Computed values

At the PET-OMat-S (machine-learned potential) level, monoclinic Fe3Co8Pd (space group P2/m) (biaxially strained by +2% in the (010) plane) shows an energy relative to the unstrained cell of 3.780 meV/atom and a mean in-plane stress, positive in tension of 2.343 GPa. At the PBEsol level, rhombohedral RbLaAsCl (space group R3m) (biaxially strained by -1% in the (0001) plane) shows an energy relative to the unstrained cell of 1.343 meV/atom and a mean in-plane stress, positive in tension of -0.621 GPa. According to GFN1-xTB (tight binding), hexagonal ZrMoS4 (space group P-6m2) (under uniaxial strain of +1.6% in the [0001] direction) (remark: doubtful: it relaxed to a cell whose proportions differ from the given one's by over 8%) has an energy relative to the unstrained cell of 0.965 meV/atom and a uniaxial stress, positive in tension of 1.021 GPa. At the rigid-ion Morse (force field) level, kyanite (Al2SiO5) (under uniaxial strain of -3% in the [001] direction) shows an energy relative to the unstrained cell of 6.631 meV/atom and a uniaxial stress, positive in tension of -7.785 GPa. According to MACE-MPA-0 (machine-learned potential), rutile vanadium dioxide (space group P42/mnm) (under uniaxial strain of -2.4% in the [001] direction) has an energy relative to the unstrained cell of 3.649 meV/atom and a uniaxial stress, positive in tension of -4.296 GPa. According to PBEsol, cubic perovskite cesium lead bromide (under uniaxial strain of -3% in the [110] direction) has an energy relative to the unstrained cell of 1.704 meV/atom and a uniaxial stress, positive in tension of -0.441 GPa. At the PET-OMAD-S (machine-learned potential) level, cubic WMoO6 (space group Fm-3m) (biaxially strained by +2.4% in the (001) plane) shows an energy relative to the unstrained cell of 28.05 meV/atom and a mean in-plane stress, positive in tension of 12.86 GPa. According to TPSS, rhombohedral PbSnSeTe (space group R3m) (biaxially strained by -2.4% in the (0001) plane) has an energy relative to the unstrained cell of 7.600 meV/atom and a mean in-plane stress, positive in tension of -1.612 GPa.